Computed values

HSE06 on r2SCAN+rVV10 geometries gives a substrate-free ZrO2 film 8 cation layers thick, cut parallel to the (-101) plane of the monoclinic P21/c crystal (under -1.5% biaxial strain, clean surfaces) (remark: not checked against measurements; the k-mesh can miss a band edge) a mean ionization potential (IP) of the top and bottom surfaces of 7.30 eV, a χ (mean of both faces) of 2.15 eV and a computed band gap (counting any surface states) of 5.2 eV.
one-shot HSE06 on r2SCAN+rVV10 orbitals and geometries predicts that a free-standing (001) film of 6 cation layers cut from polar orthorhombic (Pca21) HfO2 (polar axis c, 1×2 cell, with 1 × (OH⁻ added on the positive face and H⁺ added on the negative face) per 52 Å² cell) (remark: not checked against measurements; sensitive to the arrangement of H; the k-mesh can miss a band edge) has an IP of the P+ surface of 8.81 eV, an ionization potential of the negatively polarized surface of 8.05 eV, an E_vac − E_CBM at the positive polar face of 3.28 eV, an E_vac − E_CBM at the negative polar face of 2.52 eV and a computed band gap (counting any surface states) of 5.5 eV.
HSE06 on r2SCAN+rVV10 geometries gives a free-standing (110) slab of polar orthorhombic (Pca21) Hf0.5Zr0.5O2 with 8 cation layers (polar direction c, Hf/Zr/Hf/Zr plane sequence, each surface loses 3 O and gains as many NH per 37 Å² cell) (remark: not checked against measurements; sensitive to the arrangement of H; the k-mesh can miss a band edge) a mean ionization potential (IP) of the top and bottom surfaces of 5.98 eV, a χ (mean of both faces) of 1.43 eV and a computed band gap (counting any surface states) of 4.6 eV.